DFT results

r2SCAN on HSE06 geometries predicts that substitutional Mn on the Si site in 4H-SiC (4H polytype, charge +1, spin 1, on the hexagonal site of Si, about C3v symmetry, nucleus: C with 4 Si at 1.88 to 1.89 Å, 3.62 Å from the atom with the most spin, mean of 3 alike) (remark: may be spin-contaminated) has a net spin on the atom (in its Voronoi cell) of 0.000 electrons.
r2SCAN on HSE06 geometries gives a substitutional Pt impurity paired with a substitutional C impurity in c-Si (charge -1, spin 1/2, about Cs symmetry, nucleus: Si with 4 Si at 2.35 to 2.39 Å, 5.44 Å from the atom with the most spin) a net spin on the atom (in its Voronoi cell) of 0.019 electrons.
r2SCAN on HSE06 geometries gives C on N's site next to a vacancy of O in Si2N2O (space group Cmc21) (charge +2, spin 1/2, about C1 symmetry, nucleus: Si with 1 O at 1.62 Å, 2 N at 1.71 to 1.75 Å and 1 C at 1.80 Å, 1.8 Å from the atom with the most spin) a net spin on the atom (in its Voronoi cell) of 0.012 electrons.
r2SCAN on HSE06 geometries predicts that substitutional Ga on the Si site in alpha-quartz SiO₂ (space group P3₂21, No. 154) (charge 0, spin 1/2, about C1 symmetry, nucleus: Si with 4 O at 1.60 to 1.62 Å, 4.06 Å from the atom with the most spin) (remark: HSE06, which gave the structure, may spread the hole too far) has a net spin on the atom (in its Voronoi cell) of -0.001 electrons.
PBEsol on HSE06 geometries predicts that substitutional P on the N site in β-Si₃N₄ (charge +1, spin 1/2, on the N site with 3 Si at a mean 1.73 Å, about C3h symmetry, nucleus: P with 3 Si at 2.12 to 2.13 Å, part of the defect and with the most spin) (remark: this charge is never the stable one) has a net spin on the atom (in its Voronoi cell) of 0.570 electrons.
HSE06 gives La on Hf's site in monoclinic HfO2 (space group P21/c) (charge +2, spin 3/2, about C1 symmetry, nucleus: Hf with 7 O at 2.00 to 2.31 Å, 6.61 Å from the atom with the most spin) (remark: a lower, rearranged state exists) a net spin on the atom (in its Voronoi cell) of -0.013 electrons, a net s spin on the atom (in its PAW sphere) of -0.001 electrons and a net d spin on the atom (in its PAW sphere) of -0.013 electrons.
HSE06 predicts that a Ge vacancy in zinc blende Si₀.₅Ge₀.₅ (an ordered alloy, charge -3, spin 1/2, about C2v symmetry, nucleus: Ge with 4 Si at 2.41 to 2.56 Å, 2.56 Å from the atom with the most spin, mean of 2 alike) (remark: a lower, rearranged state exists; the state is in doubt) has a net spin on the atom (in its Voronoi cell) of 0.079 electrons, a net s spin on the atom (in its PAW sphere) of 0.015 electrons, a net p spin on the atom (in its PAW sphere) of 0.031 electrons and a net d spin on the atom (in its PAW sphere) of 0.002 electrons.
PBEsol on HSE06 geometries gives Ge on Hf's site in HfSiO4 (space group I41/amd) (charge -1, spin 1/2, about C2v symmetry, nucleus: Si with 4 O at 1.62 to 1.63 Å, 3.5 Å from the atom with the most spin, mean of 2 alike) (remark: this charge is never the stable one) a net spin on the atom (in its Voronoi cell) of 0.007 electrons.